Simulation summary

isolated Ca atom on unsupported graphene with a tetravacancy centred on one C site, its three neighbours also missing, landing site, 68 atoms in the sheet supercell; r²SCAN+rVV10; electron work function at the surface on the atom's side 3.43 eV
CH3/Ti5Si3(0001), Si/Ti-terminated surface, surface cell area 1.44 nm²; rev-vdW-DF2 (remark: the surface itself rearranges); work function Φ at 11.8 nm⁻² 3.82 eV; average net Bader charge on each adsorbate at 11.8 nm^-2 -0.64 e
pseudomorphic cobalt on rhodium (110), coverage of 1 monolayer; r²SCAN+rVV10 (remark: the slab's magnetism may be an artefact); workfunction 4.53 eV; shortest adlayer–Rh(substrate) interatomic distance, first adlayer 2.47 Å; mean Bader charge per first-layer atom 0.33 e; abs(μ_spin) per atom (Hirshfeld, top layer) 2.21 Bohr magnetons; first moment of the top layer's d-projected DOS relative to EF -1.73 eV
CH3 adlayer on the Al-terminated Al3Ta(110) surface, surface cell area 1.4 nm²; rev-vdW-DF2; work function Φ at 0.7 nm⁻² 4.21 eV; average net Bader charge on each adsorbate at 0.7 nm^-2 -0.73 e; work function Φ at 2.9 nm⁻² 4.68 eV; average net Bader charge on each adsorbate at 2.9 nm^-2 -0.71 e; work function Φ at 4.3 nm⁻² 4.85 eV; average net Bader charge on each adsorbate at 4.3 nm^-2 -0.70 e
clean Ru(0001), full inhibitor layer of acetic acid (bound by AcOH → C2H3O2* + ½ H2), 1.57 nm² supercell, coverage of 7.6 molecules/nm²; r²SCAN+rVV10; work function (WF) 3.01 eV
pseudomorphic Fe on Ir(100), 2 monolayers; r²SCAN+rVV10; workfunction 4.14 eV; shortest adlayer–Ir(substrate) interatomic distance, first adlayer 2.61 Å; mean Bader charge per first-layer atom 0.30 e; abs(μ_spin) per atom (Hirshfeld, top layer) 3.25 Bohr magnetons; first moment of the top layer's d-projected DOS relative to EF -1.64 eV
Si-terminated IrSi(011) bearing a SiH adlayer (axes b < a < c), surface cell area 1.57 nm²; rev-vdW-DF2; work function Φ at 6.4 nm⁻² 4.46 eV; average net Bader charge on each adsorbate at 6.4 nm^-2 0.39 e; work function Φ at 7.6 nm⁻² 4.46 eV; average net Bader charge on each adsorbate at 7.6 nm^-2 0.34 e; work function Φ at 12.7 nm⁻² 4.59 eV; average net Bader charge on each adsorbate at 12.7 nm^-2 0.19 e
TiSi [Pnma], isolated [001] nanowire with a diameter of 0.48 nm, made, 6 atoms per unit cell, composition Ti3Si3; r2SCAN (remark: this method missed its lab check on elements' work functions; partly reconstructed from the ideal cut; magnetic here, unlike the bulk, perhaps spuriously); WF 3.73 eV
TiN [Fm-3m], free-standing 0.79 nm diameter [111] nanowire, 38 atoms per repeat, as Ti19N19; RPBE on rescaled r²SCAN geometries (remark: this method missed its lab check on elements' work functions); WF 3.23 eV
pseudomorphic Ag on W(110), 2 monolayers; r²SCAN+rVV10; workfunction 4.32 eV; shortest adlayer–W(substrate) interatomic distance, first adlayer 2.86 Å; mean Bader charge per first-layer atom -0.12 e; abs(μ_spin) per atom (Hirshfeld, top layer) 0.00 Bohr magnetons; first moment of the top layer's d-projected DOS relative to EF -4.47 eV
single Ir adatom on free-standing pristine graphene under 6% biaxial tensile strain, landing site, 72 atoms in the sheet supercell; r²SCAN+rVV10; electron work function at the surface on the atom's side 4.49 eV
1T-TiS2 monolayer, free-standing, with adjacent upper-face and lower-face S vacancies at minimum separation and one Mo atom, landing site, 46 atoms in the sheet supercell; r²SCAN+rVV10; electron work function at the surface on the atom's side 5.26 eV
Mo [Im-3m], isolated [110] nanowire with a diameter of 1.27 nm, made, 36 atoms/cell; RPBE on rescaled r²SCAN geometries (remark: this method missed its lab check on elements' work functions); WF 3.73 eV
coherently strained Ir on TiN(111) with a full O monolayer where the next N layer would sit, 2 ML thick; r²SCAN+rVV10 (remark: an idealized termination); workfunction 5.44 eV; shortest adlayer–O(substrate) interatomic distance, first adlayer 2.09 Å; mean Bader charge per first-layer atom 0.25 e; abs(μ_spin) per atom (Hirshfeld, top layer) 0.84 Bohr magnetons; first moment of the top layer's d-projected DOS relative to EF -2.13 eV
Al [Fm-3m], free-standing 0.95 nm diameter [111] nanowire, 31 atoms per repeat; RPBE on rescaled r²SCAN geometries (remark: this method missed its lab check on elements' work functions); WF 3.82 eV
disordered RuO2 adlayer on Ru(0001) with surface OH coverage of 3.8 per nm² (model of native RuOx on Ru), full inhibitor layer of acetic acid (bound by AcOH + OH* → C2H3O2* + H2O), 1.57 nm² supercell, coverage of 3.8 molecules/nm²; r²SCAN+rVV10 (remark: one patch of a glass that a learned potential made; sensitive to the site); work function (WF) 4.45 eV